Crystal; System; Theory; Remark; E_vac(P+ face) − E_vac(P− face) [eV]
freestanding HfO2 membrane with (101) faces and 8 cation layers, derived from the polar oIII polymorph (Pca2_1); top and bottom surfaces each losing 3 O per 36 Å² cell and gaining 2 F per O lost, polar direction c; LDA on r2SCAN+rVV10 geometries; "not checked against measurements; it may have no barrier to the lower form; only metastable"; -1.45
a free-standing (111) film of 8 cation layers cut from polar orthorhombic (Pca21) Hf0.5Zr0.5O2; polar axis c, Hf and Zr in alternate planes, with 4 H2O taken up on each face and 1 × (H⁺ taken off on the positive face and H⁺ added on the negative face) per 45 Å² cell; r2SCAN on r2SCAN+rVV10 geometries; "not checked against measurements; some molecules are loosely bound and turn easily; sensitive to the arrangement of H"; 1.26
freestanding ZrO2 membrane with (111) faces and 3 cation layers, derived from the polar oIII polymorph (Pca2_1); c-axis polarization, 46 Å² cell, 4 H2O added to each surface, 1 H⁺ relocated from the positively poled to the negatively poled surface; PBEsol on r2SCAN+rVV10 geometries; "not checked against measurements; some molecules are loosely bound and turn easily; sensitive to the arrangement of H"; 0.56
(0001) slab in vacuum with 4 cation layers cleaved from bulk wurtzite GaN (space group P6_3mc); 2×2 in-plane cell, positive termination decorated with F⁻ and negative termination with H⁺, 3 of each per 35 Å²; r2SCAN on r2SCAN+rVV10 geometries; "not checked against measurements; sensitive to the arrangement of H"; 3.22